First-principles data

Zn3GaAlSe6 [#146] by r²SCAN (remark: signs depend on the cell's orientation) => piezoelectric coefficient e11 0.04 C/m², piezoelectric coefficient e14 0.02 C/m², piezoelectric coefficient e15 -0.06 C/m², piezoelectric coefficient e22 -0.01 C/m², piezoelectric coefficient e31 -0.09 C/m², piezoelectric coefficient e33 -0.03 C/m²
octalithium silicate [#185] by r²SCAN (remark: signs depend on the cell's orientation) => piezoelectric coefficient e15 -0.05 C/m², piezoelectric coefficient e31 -0.10 C/m², piezoelectric coefficient e33 -0.12 C/m²